Computed values

| Formula | Method | Remark | Result |
|---|---|---|---|
| oxygen adlayer on an Ir(111) slab strained by +2% | HSE06 (our DFT code) | - | O adsorption energy at 1/4 ML -1.33 eV; change in work function at 1/4 ML 0.42 eV |
| Sn for Si in plane 3 (site 1, with 4 Si as neighbours) at a contact of amorphous Ti0.50Si0.50 on Si, sample 17 | r²SCAN (VASP, unrelaxed, k points: 4, spin orbit: False) | - | segregation energy from the bulk 0.24 eV; shift of the electron barrier -0.01 eV |
| S-doped a-Ti0.50Si0.50/Si contact (wide sample 9, dopant on Si site 1 in the film, next to 2 Ti + 2 Si) | HSE06 + SOC | - | segregation energy from the bulk -2.34 eV; shift of the electron barrier -0.127 eV |
| a Σ13(510) grain boundary in Cu with O in hole 2 | r²SCAN | - | segregation energy per defect -1.21 eV; boundary energy 0.36 J/m²; excess volume 0.484 Å; specific resistance 0.489 fΩ m² |
| oxygen adlayer on an Y(0001) slab strained by +2% | the mean of r²SCAN and BEEF-vdW | - | O adsorption energy at 1/4 ML -6.46 eV; O adsorption energy from 1/4 to 1/2 ML -6.41 eV; energy of swapping the top two layers under oxygen 0.00 eV/atom |
| S hopping along Si²⁺-O-Si³⁺ at a Si(111)/SiO2 interface, model A (across 12: Si-O-Si 135°) | HSE06 | - | formation energy relative to the atom in crystalline Si 0.86 eV; energy change in the hop 0.240 eV; migration barrier 1.00 eV |
| Σ11(113) grain boundary in Ir with Si in hole 1 and B in hole 2 and C in hole 3, in a 2-fold cell | r²SCAN | - | excess volume 1.47 Å; specific resistance 1.237 fΩ m² |
| molybdenum sigma-11 (332) grain boundary | r²SCAN (CP2K, on a learned potential's structure, transmission mesh ang: 130) | - | specific resistance 0.829 fΩ m² |
| silicon contacted by amorphous Ni0.50Si0.50 (sample 4) with Al in place of Si at site 3 of plane 2 (4 neighboring Si atoms) | r²SCAN (our DFT code, on VASP's structure) | - | segregation energy from the bulk -0.19 eV; shift of the electron barrier 0.188 eV |
| Si⁴⁺–O–Si⁴⁺ diffusion path of antimony across site 1 (Si–O–Si = 119°) in a-SiO2 structure A | r²SCAN (CP2K, relaxed, force limit: 0.015, mesh: 1, spin orbit: False) | - | migration barrier 0.22 eV |
| O/Fe(1 ML)/Co/Fe(110) system subjected to +8% strain | the mean of r²SCAN and BEEF-vdW | a layer is far from its own lattice | O adsorption energy at 1/4 ML -3.49 eV; energy of swapping the top two layers under oxygen 0.22 eV/atom |
| O-doped Ru (10-11) GB (interstitial site 2) | r²SCAN (our DFT code, on a learned potential's structure, mesh ang: 32) | - | segregation energy per defect -1.42 eV; boundary energy -1.12 J/m² |